MoO₂Cl* dissociation to MoO₂* + Cl* at the (110) surface of molybdenum
functional: rev-vdW-DF2
remark: the saddle is mainly another motion than the bond's breaking
Mo-Cl bond length in the transition state (breaking bond): 2.37 angstrom
imaginary frequency of the transition state (magnitude, rigid slab): 66 1/cm
net QTAIM charge on the adsorbate in the transition state: -1.93 e
ΔZPE‡ (forward): 0.00 eV